crystal, space group, system, expt., method, E_coh [eV/atom]
orthorhombic InBr, "Cmcm, #63", r2SCAN+rVV10 optimized structure, -, diffusion Monte Carlo, 2.69
monoclinic Ga₂Se₃, -, -, Ga2Se3 (phase not stated): cohesive energy = 3.37 eV per atom (heats of formation), DFT-r2SCAN, 3.36
cubic CaZrO₃, -, at the r2SCAN geometry, -, RPA, 6.35
calcite-type GaBO₃, "R3̄c, #167", -, -, r²SCAN+rVV10, 5.98
orthorhombic SbSBr, "Pnma, #62", -, -, r²SCAN+rVV10, 2.97
monazite LaPO₄, -, -, -, DFT-r2SCAN, 6.41
rock-salt MgS, "Fm3̄m, #225", at the r2SCAN geometry, "cohesive energy = 739 kJ/mol, or 3.83 eV per atom (heats of formation)", RPA, 3.81
CdI2-type MgI₂, -, -, cohesive energy = 2.52 eV per atom (heats of formation), DFT-r2SCAN, 2.63
monoclinic TeCl₄, "C2/c, #15", -, cohesive energy = 2.11 eV per atom (heats of formation), DFT-r2SCAN, 2.23
jalpaite (Ag₃CuS₂), -, -, -, DFT-r2SCAN, 3.20
monoclinic InSb₂Se₄Br, "C2/m, #12", -, -, DFT-r2SCAN, 2.87
Li2MoO4, R-3, -, -, DFT-r2SCAN, 5.19
monoclinic GeP, -, r2SCAN+rVV10 optimized structure, -, AFQMC, 3.82
antifluorite Rb2O, Fm-3m, -, "cohesive energy = 2.56 eV per atom (atomization enthalpy at 298 K, from measured heats, thermochemical cycle)", DFT-r2SCAN, 2.50
LuNiSi3, Cmmm, -, -, DFT-r2SCAN, 5.26
zinc-blende BeS, "F4̄3m, #216", at the r2SCAN geometry, "cohesive energy = 200.8 kcal/mol, or 4.354 eV per atom (zincblende)", diffusion Monte Carlo, 4.40